According to DFT (r2SCAN), ScZr₅Ru₄ [P4/mmm, no. 123] has a relative change in magnetic moment per unit volumetric strain, (dM/M)/(dV/V) of 2.23 and a bulk modulus of elasticity of 125 GPa.